| Crystal | Space group | Method | Electron effective mass for density of states calculations [m₀] | Effective density of states in the conduction band at 300 K [cm⁻³] | Energy separation to the next conduction band [eV] | Hole effective mass m_h* [m₀] | m_dh* [m₀] | N_v at 300 K [cm⁻³] |
|---|---|---|---|---|---|---|---|---|
| K3La(BO3)2 | #58 | r²SCAN | 0.58 | 1.1e+19 | 1.00 | 2.4 | 2.9 | 1.2e+20 |
| LiTiO(PO4) | Pnma | r²SCAN | 14 | 1.4e+21 | 0.00 | 2.9 | 5.2 | 2.9e+20 |